First-principles data

AuO2Zr2 (I4/mmm, No. 139) was studied in r²SCAN, where its Im ε_inter at ħω = 0.5 eV equals 20, its Im ε_inter at ħω = 0.75 eV equals 17, its Im ε_inter at ħω = 1 eV equals 20, its Im ε_inter at ħω = 1.25 eV equals 24, its Im ε_inter at ħω = 1.5 eV equals 12 and its Im ε_inter at ħω = 2 eV equals 5.2. A15 AsV3 (Pm-3n, No. 223) was studied in r²SCAN, where its plasma frequency ω_p equals 2.31 eV, its r.m.s. Fermi speed equals 2.55 ×10⁵ m/s and its resistivity–mean free path product (ρλ) equals 24.5 ×10⁻¹⁶ Ω m². LaY3 (Cmcm, No. 63) was studied in r²SCAN (remark: metallic, and in good metals electrons carry most of the heat), where its bulk modulus divided by modulus of rigidity equals 1.54, its v_l equals 3.67 km/s, its shear wave velocity equals 2.16 km/s, its mean sound speed equals 2.40 km/s, its θ_D equals 218 K and its minimal lattice thermal conductivity (k_min) equals 0.42 W m-1 K-1. Within r²SCAN, Co3IrP4U2 (P-4m2, No. 115) is found to have a formation enthalpy of -0.90 eV/atom.